1. Al3Sc in Pm-3m, No. 221, Rh randomly substituted for Al, defect-to-lattice-site ratio 2.9:100, corresponding to 4% of the aluminum positions: PBEsol typical distance from Rh to the nearest Rh 5.18 Å, typical distance from Rh to the nearest Sc 2.90 Å, typical distance from Rh to the nearest Al 2.73 Å, typical distance from Sc to the nearest Sc 4.03 Å, typical distance from Sc to the nearest Al 2.86 Å, typical distance from Al to the nearest Al 2.86 Å